According to r²SCAN, the (301) surface of ThMnAl [Imma] has a work function of 3.43 eV.

According to r²SCAN, the (101) surface of LiVTe2 [C2/m] has a work function of 4.50 eV.

At the r²SCAN level, the (210) surface of Ho2In3 [P4/m] shows a work function of 3.71 eV.

According to r²SCAN, the (10-12) surface of MnCoGa [P-3m1] has a work function of 4.29 eV.

At the r²SCAN level, the (10-11) surface of C40 VSi2 [P6222] shows a work function of 4.72 eV. As measured, VSi2 (P6222) has a work function of 3.2 eV (298 K).

According to r²SCAN, the (210) surface of Co2MnGe [Fm-3m] has a work function of 4.15 eV.

At the r²SCAN level, LuCr₂Ga₄(001) surface [No. 139] shows a work function of 3.82 eV.

At the r²SCAN level, Ta₃CoB₃(011) surface [No. 63] shows a work function of 4.19 eV.